Simulation summary

| formula | space group | functional | result | measured |
|---|---|---|---|---|
| MgPt2Ga2 | #164 | r2SCAN+rVV10 | density ρ 11.02 g/cm^3; cohesive energy E_c 4.74 eV atom⁻¹; DOS(E_F) 0.303 per eV per atom | - |
| LiCaSb | #62 | r2SCAN | density ρ 3.80 g/cm^3; energy relative to the most stable decomposition products -85 meV/atom; cohesive energy E_c 3.18 eV atom⁻¹ | - |
| niobium diarsenide | #12 | r2SCAN | density ρ 7.38 g/cm^3; energy relative to the most stable decomposition products -80 meV/atom; cohesive energy E_c 4.67 eV atom⁻¹; DOS(E_F) 0.07 per eV per atom | density = 7.41 g/cm³ (monoclinic) |
| MgInS2 | #227 | r2SCAN | density ρ 4.19 g/cm^3; energy relative to the most stable decomposition products 184 meV/atom; cohesive energy E_c 3.51 eV atom⁻¹; DOS(E_F) 0.35 per eV per atom | - |
| ScIrTe | #62 | r2SCAN+rVV10 | density ρ 10.32 g/cm^3; energy relative to the most stable decomposition products 308 meV/atom; cohesive energy E_c 5.55 eV atom⁻¹; DOS(E_F) 0.15 per eV per atom | - |
| Ti3SeS5 | Pmn21 | r2SCAN+rVV10 | density ρ 3.59 g/cm^3; energy relative to the most stable decomposition products 30 meV/atom; cohesive energy E_c 5.10 eV atom⁻¹ | - |
| Zr2O | Pnnm | r2SCAN | density ρ 6.92 g/cm^3; energy relative to the most stable decomposition products 24 meV/atom; cohesive energy E_c 6.70 eV atom⁻¹; DOS(E_F) 0.39 per eV per atom | - |
| full-Heusler ScNi2Sn | - | r2SCAN | density ρ 7.80 g/cm^3; energy relative to the most stable decomposition products 5 meV/atom; cohesive energy E_c 4.68 eV atom⁻¹; DOS(E_F) 0.57 per eV per atom | - |
| aluminium sulfide | #141 | HSE06 | density ρ 2.69 g/cm^3 | Al2S3 (wurtzite): density = 2550 kg/m³, or 2.55 g/cm³ |
| Be6RuO8 | #111 | r2SCAN | density ρ 3.84 g/cm^3; energy relative to the most stable decomposition products 211 meV/atom; cohesive energy E_c 5.86 eV atom⁻¹ | - |
| Al2SiO5 | #36 | r2SCAN | density ρ 2.60 g/cm^3; energy relative to the most stable decomposition products 70 meV/atom; cohesive energy E_c 6.39 eV atom⁻¹ | Al2SiO5 (andalusite, Pnnm): density = 3.2 g/cm³ (approximate) |
| chalcopyrite NaPN2 | - | r2SCAN | density ρ 3.17 g/cm^3; energy relative to the most stable decomposition products -210 meV/atom; cohesive energy E_c 4.31 eV atom⁻¹ | - |